- FrTlS in Pnma: r²SCAN+rVV10 shifted to the HSE06 gap refractive index at 589 nm (along a) 2.55, refractive index at 589 nm (along b) 2.60, refractive index at 589 nm (along c) 2.55
- CsNiMnCl6 in C2: r²SCAN+U+rVV10 shifted to the HSE06 gap refractive index at 589 nm (at 37° from a) 1.70, refractive index at 589 nm (at 39° from c) 1.97, refractive index at 589 nm (along b) 2.22
- SrSnV2O8 in P-3m1: r²SCAN shifted to the HSE06 gap refractive index at 589 nm (across c) 1.91, refractive index at 589 nm (along c) 1.99
- Ta3SBr4Cl3 in P3m1: r²SCAN+rVV10 shifted to the HSE06 gap refractive index at 589 nm (across c) 2.12, refractive index at 589 nm (along c) 2.43
- TiNbO4 in Cm: r²SCAN+U shifted to the HSE06 gap refractive index at 589 nm (at 43° from c) 1.99, refractive index at 589 nm (at 3° from b) 2.35, refractive index at 589 nm (at 19° from a) 2.59
- Cu3TaSe2S2 in Cmm2: r²SCAN shifted to the HSE06 gap refractive index at 589 nm (along a) 2.78, refractive index at 589 nm (along b) 2.71, refractive index at 589 nm (along c) 2.73
- K4SnSe4 in Pnma: r²SCAN+rVV10 shifted to the HSE06 gap refractive index at 589 nm (along a) 2.18, refractive index at 589 nm (along b) 2.14, refractive index at 589 nm (along c) 2.18
- CsLi2TlCl6 in Cm: r²SCAN+rVV10 shifted to the HSE06 gap refractive index at 589 nm (nearly perpendicular to the bc plane) 1.80, refractive index at 589 nm (along b) 1.81, refractive index at 589 nm (at 3° from c) 1.81
- Cs2Se5 in P212121: r²SCAN+rVV10 shifted to the HSE06 gap refractive index at 589 nm (along a) 2.86, refractive index at 589 nm (along b) 2.85, refractive index at 589 nm (along c) 2.73
- Y4MnOSe6 in P63mc: r²SCAN shifted to the HSE06 gap refractive index at 589 nm (across c) 2.88, refractive index at 589 nm (along c) 2.95
- Ag2ZnIn2S5 in Cm: r²SCAN shifted to the HSE06 gap refractive index at 589 nm (along b) 2.49, refractive index at 589 nm (nearly perpendicular to the bc plane) 2.67, refractive index at 589 nm (at 5° from c) 2.76
- HgCd2O2Cl2 in C2/m: r²SCAN shifted to the HSE06 gap refractive index at 589 nm (along b) 1.99, refractive index at 589 nm (nearly perpendicular to the ab plane) 2.00, refractive index at 589 nm (at 9° from a) 2.13
- AgBiSnS3 in P21/m: r²SCAN+rVV10 shifted to the HSE06 gap refractive index at 589 nm (at 34° from c) 4.00, refractive index at 589 nm (at 26° from a) 4.65, refractive index at 589 nm (along b) 4.65
- BaLaCuSe2S in Cmcm: r²SCAN+rVV10 shifted to the HSE06 gap refractive index at 589 nm (along a) 2.72, refractive index at 589 nm (along b) 2.65, refractive index at 589 nm (along c) 2.70
- BiHfZrO6 in Cmm2: r²SCAN shifted to the HSE06 gap refractive index at 589 nm (along a) 2.38, refractive index at 589 nm (along b) 2.22, refractive index at 589 nm (along c) 2.45
- BaSrNiF6 in P-31c: r²SCAN+U shifted to the HSE06 gap refractive index at 589 nm (across c) 1.47, refractive index at 589 nm (along c) 1.46